GGA-PBEsol predicts that boron in an interstitial position in rutile GeO₂ (net charge +3 e) has a distance from B to O (the 4 nearest O) of 1.49 Å and a stretching force constant between B and O (the 4 nearest O) of 10.0 eV/Å².
r²SCAN predicts that boron substituting for oxygen in zincite (ZnO) (q = +3, B displaced from the lattice site on relaxation, similar to a vacancy–interstitial complex) has a distance from B to O (the nearest O among the neighbors of B and of its starting site) of 1.38 Å, a stretching force constant between B and O (the nearest O among the neighbors of B and of its starting site) of 24.1 eV/Å², a distance from B to O (the 2nd to 3rd nearest O among the neighbors of B and of its starting site) of 1.41 Å, a stretching force constant between B and O (the 2nd to 3rd nearest O among the neighbors of B and of its starting site) of 18.4 eV/Å², a distance from B to Zn (the nearest Zn among the neighbors of B and of its starting site) of 2.35 Å and a stretching force constant between B and Zn (the nearest Zn among the neighbors of B and of its starting site) of 5.2 eV/Å².